Simulation summary

Pt$_{2}$SSe$_{2}$Te in P3m1 | PBE+D3(BJ) | elastic constant C33: 65.66 GPa | elastic constant C44: 46.67 GPa | Poisson's ratio (Hill average): 0.248
Sc$_{2}$InAl$_{3}$N$_{6}$ in P3m1 | DFT (PBE) | elastic constant C33: 237.2 GPa | elastic constant C44: 50.89 GPa | highest zone-centre vibration of the computed cell: 773.7 cm⁻¹ | energy of mixing from InAlN2 and ScAlN2 in the P3m1 structure: 12.74 meV/atom